Computed values

- AuO<sub>2</sub>F [C222<sub>1</sub>, orthorhombic]: HSE calculated minimum direct band gap 2.25 eV, calculated E<sub>g</sub>^SOC 1.80 eV, calculated direct band gap with SOC 2.17 eV
- cesium sodium lead chloride CsNaPbCl<sub>6</sub> [P312, trigonal]: HSE calculated minimum direct band gap 3.11 eV, calculated E<sub>g</sub>^SOC 3.10 eV, calculated direct band gap with SOC 3.10 eV
- calcium nickel oxide CaNi<sub>2</sub>O<sub>4</sub> [C2/m, monoclinic]: HSE calculated minimum direct band gap 1.88 eV
- CaV2(PO4)3 [C2]: r2SCAN+U calculated minimum direct band gap 0.49 eV
- calcium niobium molybdenum oxide Ca<sub>2</sub>NbMoO<sub>6</sub> [C2/m, monoclinic]: GW (G0W0 from r2SCAN) calculated minimum direct band gap 1.79 eV, calculated E<sub>g</sub>^SOC 1.55 eV, quasiparticle renormalization factor Z at the VBM 0.70, quasiparticle weight at the conduction band minimum 0.74
- PaCs<sub>2</sub>I<sub>2</sub>Cl<sub>4</sub> [I4/mmm, tetragonal]: HSE calculated minimum direct band gap 3.29 eV
- HfCs<sub>2</sub>I<sub>5</sub>Cl [I4mm, tetragonal]: HSE calculated minimum direct band gap 3.00 eV, calculated E<sub>g</sub>^SOC 2.70 eV, calculated direct band gap with SOC 2.70 eV
- sodium scandium titanium selenide Na<sub>2</sub>Sc<sub>2</sub>TiSe<sub>6</sub> [C2/m, monoclinic]: HSE calculated minimum direct band gap 1.65 eV, calculated E<sub>g</sub>^SOC 1.18 eV, calculated direct band gap with SOC 1.49 eV
- Ba2YO4 [I4/mmm]: HSE calculated minimum direct band gap 0.49 eV
- barium neptunium titanium oxide Ba<sub>3</sub>NpTi<sub>2</sub>O<sub>9</sub> [P-3m1, trigonal]: HSE calculated minimum direct band gap 2.49 eV
- cesium silicide CsSi [I4<sub>1</sub>/acd, tetragonal]: HSE calculated minimum direct band gap 1.77 eV, calculated E<sub>g</sub>^SOC 1.75 eV
- potassium manganese aluminum fluoride KMnAlF<sub>6</sub> [Pnma, orthorhombic]: r2SCAN+U calculated minimum direct band gap 4.62 eV
- rubidium potassium silver bromide Rb<sub>3</sub>K<sub>2</sub>AgBr<sub>6</sub> [C2/m, monoclinic]: r2SCAN+rVV10 calculated minimum direct band gap 3.52 eV
- Ba<sub>2</sub>PH [P2<sub>1</sub>/c, monoclinic]: r2SCAN+rVV10 calculated minimum direct band gap 1.41 eV
- YbP<sub>5</sub>O<sub>14</sub> [C2/c, monoclinic]: HSE calculated minimum direct band gap 5.02 eV
- potassium plutonium zirconium telluride K<sub>3</sub>Pu<sub>2</sub>ZrTe<sub>6</sub> [C2/m, monoclinic]: r2SCAN+rVV10 calculated minimum direct band gap 0.26 eV, calculated E<sub>g</sub>^SOC 0.21 eV